First-principles data

Formula & Symmetry & System & Method & Remark & Result \\
\hline
Y$_2$SSeH$_2$ & P-3m1 & (11-20) face, 3.8 Å film & DFT-PBEsol & - & γ$_{surf}$ 0.91 J/m² \\
Y$_3$LaTe$_4$O$_4$ & C2 & - & SCAN+rVV10 & doubtful: it includes the strain energy of another functional's geometry & formation energy from the elements -2.57 eV per atom \\
PdNi4 & I4/mmm & (100) surface, 8.9 Å film & PET-OMat-S (machine-learned potential) & - & γ$_{surf}$ 2.11 J/m² \\
Nb$_2$Zr$_2$C$_3$ & R-3m & (11-20) face, 6.4 Å film & DFT (LDA) & - & workfunction 3.16 eV \\
Ir2Rh & P-3m1 & - & DFT-r2SCAN & - & atomic volume 14.0 Å3/atom \\
Sc6Al2CO & Fm-3m & Ga substituting for Al, 1 in 8 & DFT (LDA) & doubtful: it includes the strain energy of another functional's geometry & ΔE$_{sub}$ -0.44 eV \\
La$_3$NPBi & P2$_1$/m & (110) face, 7.7 Å film & DFT-PBEsol & - & electron affinity (EA) 2.97 eV \\
Pd8Si2P & C2/m & (110) surface, 11.6 Å film & DFT-HSE06 & doubtful: it includes the strain energy of another functional's geometry & γ$_{surf}$ 1.49 J/m² \\
VNa$_3$Br$_6$ & C2 & - & DFT-PBEsol & - & formation energy from the elements -1.38 eV per atom \\
PbO2 & C2/m & (100) surface, 7.8 Å film & DFT-PBEsol & - & electron affinity (EA) 7.04 eV \\
In2AsSb & Pmc21 & - & DFT-PBEsol & - & Θ$_D$ (elastic) 210.7 K \\
Al$_2$Zn$_4$Sc$_3$ & C2/m & (001) face, 21.8 Å film & DFT-r2SCAN & - & workfunction 3.82 eV \\
WCr3Al2C2 & P3m1 & (11-20) surface, 5.7 Å film & DFT-HSE06 & - & density of electronic states g(E) within roughly 0.2 eV on either side of the Fermi level 0.215 states/eV per atom; spin polarization P close to the Fermi level -7.92 %; largest on-site spin moment 2.645 μ_B \\
CrNbTe$_5$ & P2$_1$/m & - & DFT (LDA) & doubtful: it includes the strain energy of another functional's geometry & formation energy from the elements -0.23 eV per atom \\
SnAgYTe$_3$ & P2$_1$/m & neutral silver vacancy, 24-atom cell, from the pure elements & PET-OMAD-S (machine-learned potential) & - & defect formation enthalpy ΔH$_f$ 0.56 eV \\
PtNi3 & I4/mmm & - & DFT-r2SCAN & - & density of electronic states g(E) within roughly 0.2 eV on either side of the Fermi level 1.177 states/eV per atom; spin polarization P close to the Fermi level -79.49 %; largest on-site spin moment 0.866 μ_B \\